According to rev-vdW-DF2, ordered Mo0.25W0.75Te2 (Imm2, orthorhombic) ((010) plane strained biaxially by -2%) (remark: doubtful) has an orientationally averaged effective hole mass (harmonic average) of 0.546 m_e.
According to r²SCAN, Ag2GeMgTe4 (Ama2, orthorhombic) (remark: doubtful: the gap is so narrow that the bands may be inverted) has an orientationally averaged effective hole mass (harmonic average) of 0.183 m_e.